{"formula": "decomposition step of surface-bound cyclic C(O)CHCHCHCHCH to cyclic CCHCHCHCHCH plus adsorbed O on Rh(100)", "xc": "RPBE//rev-vdW-DF2", "remark": "not checked against measurements", "reaction energy (each species adsorbed separately) [eV]": 0.66}
{"formula": "H2* → 2 H* on Ir(211) with 2.2 nm⁻² of preadsorbed MeCp", "case": "in-plane cell area 1.82 nm²", "xc": "r2SCAN+rVV10//rev-vdW-DF2", "remark": "not checked against measurements; it may split as it lands", "reaction energy (each species adsorbed separately) [eV]": -1.24}
{"formula": "the reaction Al(Me-amd)(CH3)* → Al(Me-amd)* + CH3* on Al-terminated Ni2Al3(10-11)", "case": "Me-amd: N,N'-dimethylacetamidinate", "xc": "optB88-vdW//rev-vdW-DF2", "remark": "this method puts whole depositions too far uphill", "reaction energy (each species adsorbed separately) [eV]": 0.29}